Computed values

Compound & Space group & System & Theory & Remark & Result \\
\hline
Cl substituting for Al at the coincidence interface of Al-terminated θ-CuAl2(001) with Ti(0001) & - & 1 solute per 1.08 nm², 3:15 surface unit cell match, twist angle 15°, Ti strain 0.1% and -3.6% & r2SCAN & this method missed its lab check; an idealized interface, with no sites tried inside the Ti; the partner has distorted; the host has moments that may be an artifact; the interface was relaxed in a higher electronic state; the conductor would break within itself first & Rice-Wang change in the work of separation per solute atom (negative if embrittling) (solute on the CuAl2 fracture surface) -1.78 eV; change in the work of separation per area (solute on the CuAl2 fracture surface) -0.26 J/m² \\
IGZO & P2/m & Hf dopant on an In site neighboring a vacant Ga site, ordered cations, ground-state configuration in each charge state & HSE06 & the supercell may bias an open shell's anisotropy; not checked against measurements & change in formation energy at a hydrostatic volume change of -1.5% (charge -1, Fermi level at the valence band top) 34 meV; change in formation energy at a hydrostatic volume change of +1.5% (charge -1, Fermi level at the valence band top) -67 meV; change in formation energy at -2% biaxial strain in the (001) plane (charge -1, Fermi level at the valence band top) 203 meV; change in formation energy at +2% biaxial strain in the (001) plane (charge -1, Fermi level at the valence band top) -303 meV; change in formation energy at -1% strain under uniaxial stress along [100] (charge -1, Fermi level at the valence band top) 13 meV; change in formation energy at +1% strain under uniaxial stress along [100] (charge -1, Fermi level at the valence band top) -18 meV \\
gas-phase reaction FeCpMe(CO)2 → FeCp(CO)2 + Me & - & - & PBE0-D3(BJ) & - & bond dissociation enthalpy at 298 K 169.4 kJ/mol; reaction entropy at 298 K and 1 bar 174 J/(mol K) \\
amorphous SiO2 with 4.1 OH per nm² & - & reaction O-H* + HfCp2Me2 → O-Hf(C5H5)2Me* + CH4 (HfCp2Me2 = bis(cyclopentadienyl)dimethylhafnium) at a full inhibitor layer of acetic acid (bound by AcOH + OH* → C2H3O2* + H2O; 3.4 per nm²), 1.45 nm² cell, gas at 10 Pa & transition-state theory on ωB97M-V//r²SCAN+rVV10 & not checked against measurements; one patch of a glass that a learned potential made; the slab has a lower form; with estimated vibrations & log10 of the rate constant of the reaction from the adsorbed state in s⁻¹ (250 °C) -4.1 \\
Mo on W's site beside an adatom of H in free-standing monolayer 2H-WSe2 & - & - & HSE06 & the same atoms are lower as another defect; not checked against measurements & binding energy (positive if they attract) (between neutral defects) 0.21 eV \\
SnIrZr & P-62m & r2SCAN-relaxed structure & r2SCAN & - & mean Fermi velocity 6.50 ×10⁵ m/s \\
amorphous In-Ga-Zn oxide (In:Ga:Zn = 4:1:1) & - & O atom (bonded to 3 In and 1 Ga; 2.55 Å from the defect) at interstitial H (charge -1; as a hydroxyl; nearest metals Ga at 2.4 Å, In at 2.6 Å, In at 2.7 Å, In at 2.8 Å and In at 3.2 Å) & r2SCAN & such values missed their lab check; a learned potential made the glass; metals trap two of the electrons, and in HSE06 such forms are almost never as stable as charge +1; includes a lasting rearrangement of the glass & quadrupole coupling C_Q of ¹⁷O 2.42 MHz; field-gradient asymmetry η 0.18 \\
Ge–Si bond oxidation in GeH₂(SiH₃)-SiH₃ (SiGe cluster model) by aqueous Cl₂ & - & one-step oxidation pathway at c_etchant = 1 M, model with 3 additional explicit H₂O & r²SCAN-D4/SMD//B3LYP-D4 & this method missed its lab check & Gibbs energy of the reactant complex relative to the separated reactants (25 °C) 29.6 kJ/mol; Gibbs energy of the transition state relative to the separated reactants (Ge-Cl forms, Si-Cl forms, Ge-Si breaks and Cl-Cl breaks, 25 °C) 68.9 kJ/mol; Gibbs energy of the product complex relative to the separated reactants (25 °C) -313.8 kJ/mol \\
bare Cu(111) & - & reaction Mo(MeCp)(CO)2(NO) → Mo(MeCp)(CO)2* + NO* (Mo(MeCp)(CO)2(NO) = dicarbonyl(methylcyclopentadienyl)(nitrosyl)molybdenum), 0.88 nm² cell, gas at 10 Pa & transition-state theory on rev-vdW-DF2//r²SCAN+rVV10 & this method missed its lab check on sticking probabilities; a structure isn't fully relaxed; the product can fall back, so it assumes a further step that takes 1 s & log10 of the net rate per site in s⁻¹, ignoring competing reactions (150 °C) -6.5; log10 of the net rate per site in s⁻¹, ignoring competing reactions (250 °C) -8.1; log10 of the net rate per site in s⁻¹, ignoring competing reactions (350 °C) -9.1; log10 of the net rate per site in s⁻¹, ignoring competing reactions (450 °C) -9.8 \\
amorphous Ta2O5 with 4.7 OH per nm² & - & tetrakis(dimethylamido)hafnium adsorbed on a full inhibitor layer of (dimethylamino)trimethylsilane (bound by SiMe3(NMe2) + H* → SiC3H9* + C2H7N; 3.9 per nm²), 1.27 nm² cell & r²SCAN+rVV10 & one patch of a glass that a learned potential made; the slab has a lower form & shortest distance from the molecule's H to an inhibitor's H 2.29 Å; height of the precursor's Hf above the undisturbed layer's top heavy atom 2.2 Å; net Bader charge of the adsorbed molecule 0.01 e \\
CH₂CHCH₂* + O* -> CH₂CCH₂* + OH* on Ru (0001) & - & - & harmonic transition-state theory on r²SCAN+rVV10//rev-vdW-DF2 & the same calculation in rev-vdW-DF2 missed its lab check on barriers & log10 of the forward rate constant in s⁻¹ (200 °C, per site at unit coverages) -3.6; log10 of the forward rate constant in s⁻¹ (300 °C, per site at unit coverages) -0.6; log10 of the forward rate constant in s⁻¹ (400 °C, per site at unit coverages) 1.5; log10 of the backward rate constant in s⁻¹ (300 °C, per site at unit coverages) 5.0 \\
In-site-doped InAs (F-43m) with 2.8×10²⁰ Zn atoms per cm³ (1.56% of that sublattice) & - & without spin-orbit coupling, r2SCAN+rVV10 cell size and shape kept as before doping, periodically spaced neutral dopants & TASK on r²SCAN geometries & not checked against measurements & dopant scattering potential for holes (rms matrix element times cell volume, between states 0.45 Å⁻¹ apart and 0.17 eV from the band edge) 37 eV Å³ \\
clean (111) surface of iridium & - & W atom (in Cl5W; bonded to 5 Cl, and to 3 Ir of the surface) of reacted WCl6 (split into Cl5W (on Ir) and Cl (on Ir)), θ = 0.98 nm⁻² & r²SCAN ΔSCF on r²SCAN+rVV10 geometries & its lab check passed, but had no case like this; its calibration, in a metal, may not carry over; other products may be lower; less sure for a transition metal in a compound & core-level W 4f7/2 binding energy (from the Fermi level, calibrated to one measured line) 32.45 eV \\
silicon & Fd-3m & Si primary knock-on atom (PKA), primary knock-on atom with 4 bonds to Si, given 14.3 eV of kinetic energy along [1 0.47 0.85], 16° from head-on with a bonded neighbor, aimed 0.7 Å wide of the Si atom 2.3 Å ahead, one 144-atom simulation at 0 K & r2SCAN & not checked against measurements & potential energy over the perfect crystal's (at the trajectory's highest frame) 12.26 eV \\
a free-standing (100) film of 8 cation layers cut from tetragonal (P42/nmc) ZrO2 & - & indexed on a 3.6 × 3.6 × 5.2 Å cell, at -1.5% biaxial strain, bare & LDA on r²SCAN+rVV10 geometries & not checked against measurements; the film left that phase as it relaxed, and what it became depends on the search & excess energy per surface area (mean of both faces, relative to the equally strained crystal) 1.492 J/m²; energy relative to the bulk monoclinic (P21/c) phase without strain 464.7 meV per cation; magnitude of the difference between its faces' vacuum levels 0.00 eV \\
a-InGaZnO (In:Ga:Zn = 3:1:2) & - & Ga atom (bonded to 4 O at 1.83 to 1.86 Å), pristine, quenched model 1 & r2SCAN & such values missed their lab check; a learned potential made the glass & quadrupole coupling C_Q of ⁷¹Ga -11.0 MHz; field-gradient asymmetry η 0.50 \\